Computed values

Y₃Cu₂ (Cmmm), (1 0 0) surface plane, 4.4 Å slab / r²SCAN / avg. NN distance r_NN: 2.676 Å / extent of the slab's atomic coordinates along the surface normal: 2.611 Å / minimum atomic pair distance r_min: 2.460 Å
AcLaS₄ (Cm), (0 1 0) surface plane, 10.3 Å slab / HSE / avg. NN distance r_NN: 2.588 Å / extent of the slab's atomic coordinates along the surface normal: 7.955 Å / minimum atomic pair distance r_min: 2.109 Å
Mn₃Fe (P6₃/mmc), (101̄1) surface plane, 11.5 Å slab / GGA-PBEsol / avg. NN distance r_NN: 2.303 Å / extent of the slab's atomic coordinates along the surface normal: 10.60 Å / minimum atomic pair distance r_min: 2.166 Å
Ra₂SrPo₃ (P3̄m1), (101̄0) surface plane, 17.4 Å slab / GGA-PBEsol / avg. NN distance r_NN: 3.436 Å / extent of the slab's atomic coordinates along the surface normal: 16.89 Å / minimum atomic pair distance r_min: 3.278 Å
Ti5In2Sb (I4/mmm), (100) surface, 6.2 Å film / r²SCAN / avg. NN distance r_NN: 2.858 Å / extent of the slab's atomic coordinates along the surface normal: 4.549 Å / minimum atomic pair distance r_min: 2.783 Å
Ti₆WIr₅ (Cmmm), (0 1 0) surface plane, 6.4 Å slab / r²SCAN / avg. NN distance r_NN: 2.638 Å / extent of the slab's atomic coordinates along the surface normal: 4.457 Å / minimum atomic pair distance r_min: 2.575 Å
LaYGa2 (P4/mmm), (110) surface, 15.3 Å film / r²SCAN / avg. NN distance r_NN: 3.107 Å / extent of the slab's atomic coordinates along the surface normal: 13.27 Å / minimum atomic pair distance r_min: 3.044 Å
Pd₃In (Pm3̄m), (3 1 1) surface plane, 4.8 Å slab / r²SCAN / avg. NN distance r_NN: 2.680 Å / extent of the slab's atomic coordinates along the surface normal: 3.364 Å / minimum atomic pair distance r_min: 2.661 Å
SbAsO₃ (P2₁/c), nanosheet, 3 layers thick / HSE06+D3 / avg. NN distance r_NN: 1.821 Å / out-of-plane distance between the outermost atoms: 17.51 Å / average spacing between adjacent layers: 6.710 Å
RuAl₂ (Fddd), (1 0 0) surface plane, 5.9 Å slab / r²SCAN / avg. NN distance r_NN: 2.465 Å / extent of the slab's atomic coordinates along the surface normal: 4.673 Å / minimum atomic pair distance r_min: 2.453 Å
AuInTe₂ (I4̄2m), (0 0 1) surface plane, 6.9 Å slab / HSE / avg. NN distance r_NN: 2.640 Å / extent of the slab's atomic coordinates along the surface normal: 3.969 Å / minimum atomic pair distance r_min: 2.568 Å
Hf₂GaN (P6₃/mmc), (101̄0) surface plane, 13.8 Å slab / r²SCAN / avg. NN distance r_NN: 2.363 Å / extent of the slab's atomic coordinates along the surface normal: 12.58 Å / minimum atomic pair distance r_min: 2.177 Å
Sr₃Pd₂Sn₃ (C2/m), (0 1 0) surface plane, 4.7 Å slab / GGA-PBEsol / avg. NN distance r_NN: 2.851 Å / extent of the slab's atomic coordinates along the surface normal: 3.268 Å / minimum atomic pair distance r_min: 2.635 Å
TlCdF2Br (P4mm), sheet, 1 layer / r2SCAN+rVV10 / avg. NN distance r_NN: 2.389 Å / out-of-plane distance between the outermost atoms: 5.128 Å / lattice constant a: 3.991 Å
KTiS₂ (R3m), (112̄0) surface plane, 3.5 Å slab / r²SCAN / avg. NN distance r_NN: 2.592 Å / extent of the slab's atomic coordinates along the surface normal: 2.505 Å / minimum atomic pair distance r_min: 2.348 Å
AuGeP₂ (I4̄2d), (1 1 0) surface plane, 5.9 Å slab / r²SCAN / avg. NN distance r_NN: 2.323 Å / extent of the slab's atomic coordinates along the surface normal: 4.338 Å / minimum atomic pair distance r_min: 2.254 Å
NbMnFeAl (F-43m), (110) surface, 4.2 Å film / GGA-PBEsol / avg. NN distance r_NN: 2.425 Å / extent of the slab's atomic coordinates along the surface normal: 2.458 Å / minimum atomic pair distance r_min: 2.390 Å
tripotassium vanadate (I4̄2m), (1 0 0) surface plane, 5.6 Å slab / HSE / avg. NN distance r_NN: 2.043 Å / extent of the slab's atomic coordinates along the surface normal: 4.886 Å / minimum atomic pair distance r_min: 1.698 Å
Sr₄Cu₂Al₃ (C2/m), (1 1 0) surface plane, 7.8 Å slab / r²SCAN / avg. NN distance r_NN: 2.739 Å / extent of the slab's atomic coordinates along the surface normal: 7.008 Å / minimum atomic pair distance r_min: 2.355 Å
La₆NbO₁₂ (R3̄), (101̄1) surface plane, 13.2 Å slab / r²SCAN / avg. NN distance r_NN: 2.182 Å / extent of the slab's atomic coordinates along the surface normal: 12.42 Å / minimum atomic pair distance r_min: 1.968 Å
InGaSb2 (Pmc21), (010) surface, 7.7 Å film / r²SCAN / avg. NN distance r_NN: 2.724 Å / extent of the slab's atomic coordinates along the surface normal: 5.665 Å / minimum atomic pair distance r_min: 2.707 Å
Ba₂Au₆ZnGa (R3̄m), (112̄0) surface plane, 10.3 Å slab / r²SCAN / avg. NN distance r_NN: 2.701 Å / extent of the slab's atomic coordinates along the surface normal: 9.549 Å / minimum atomic pair distance r_min: 2.506 Å
YZr5In6 (Immm), (001) surface, 13.4 Å film / r²SCAN / avg. NN distance r_NN: 3.108 Å / extent of the slab's atomic coordinates along the surface normal: 11.51 Å / minimum atomic pair distance r_min: 3.043 Å
AgCdAlTe₃ (Cm), (0 1 0) surface plane, 11.1 Å slab / HSE / avg. NN distance r_NN: 2.653 Å / extent of the slab's atomic coordinates along the surface normal: 9.697 Å / minimum atomic pair distance r_min: 2.533 Å